DFT results

Compound & Space group & Theory & Result \\
\hline
YAl$_{3}$C$_{3}$ (yttrium aluminum carbide) & R-3m & DFT-r2SCAN & calculated density 3.88 g/cc; cohesive energy E$_{c}$ 5.77 eV/atom; DOS at the Fermi level 0.103 per eV per atom \\
ordered FeAs$_{0.25}$P$_{0.75}$ & Pm & DFT-r2SCAN & atomic volume 12.0 Å3/atom \\